Simulation summary

Crystal; Case; Functional; Remark; d(Co–C) at the TS (bond cleaved) [Å]; Lower bound on the magnitude of the imaginary frequency at the transition state [1/cm]
bare Ti(0001) surface; reaction CoCp(CO)2 → Co(C5H5)(CO)* + CO* (dissociative adsorption), 1.19 nm² slab cell; r²SCAN+rVV10; r2SCAN+rVV10's magnetism here may be an artefact; 3.02; 212